DFT results

SeZr2 (Cmcm) / PBEsol / density of states within about 0.4 eV of the Fermi level 0.587 states/eV per atom / highest zone-centre vibration of the computed cell 247.2 cm⁻¹
CdZn5S5Se (P3m1) / PBEsol / bulk modulus 72 GPa
MoW (C2/m) / HSE06 / density of states within about 0.2 eV of the Fermi level 0.378 states/eV per atom
B4 MgSe, +2% (0001) biaxial strain, out-of-plane dimension fixed / GW (G0W0@r²SCAN) / computed band gap 4.22 eV [expt.: unstrained MgSe (zinc blende, F-43m): band gap 4.05 eV (300 K)]
Sr2TiNbO6 (I4/m) / HSE06 / density of states within about 0.2 eV of the Fermi level 0.166 states/eV per atom
IrSF (P3m1), at 2 GPa / DD-PBE0 / computed smallest direct gap 2.887 eV
AlAsP4Sb4 (I-4m2) / r²SCAN+rVV10 / energy of formation 0.23 eV per atom
AsBa2Mg4P2Sb (I4mm) / LAK (remark: doubtful: it includes the strain energy of another functional's geometry) / energy of formation -0.92 eV per atom
KLi2Sb (Fm-3m) / HSE12 / computed band gap 2.25 eV
BeHgS4Zn2 (R3m) / HSE06 / computed smallest direct gap 2.058 eV
Mg3O4Zn (Pmm2), under 4 GPa pressure / LDA / computed smallest direct gap 3.018 eV
BGa2N2P (Imm2), uniaxially strained by +1% along [001] / N12 / computed band gap 1.33 eV